monoclinic ZrO2 (P21/c), niobium at the zirconium position adjacent to an oxygen vacancy defect by HSE06 (remark: shallow levels aren't counted) → maximum stable charge 3 e, lowest stable q -3 e
Sn(SO3)2 (P21/c), chromium at the tin position by r²SCAN with HSE06 band edges (remark: further charges may be stable) → unpaired electron count at charge 0 2, unpaired electron count at charge -1 3
(110) ZnNi2O4 surface (I41/a), outermost layer Zn, subsurface O and, on the other side, outermost layer O, subsurface Ni2O2 by r2SCAN → average surface formation energy 1.18 J/m², tensile surface stress averaged over both faces and all in-plane directions 1.3 N/m
Cu2O (Pn-3m), Zn on Cu's site next to Zn on Cu's site by r2SCAN (remark: the host may rearrange around Zn_Cu–Zn_Cu(-1)) → complex binding energy (> 0 is attractive) for Zn_Cu[-] + Zn_Cu[0] → (Zn_Cu–Zn_Cu)[-] 0.91 eV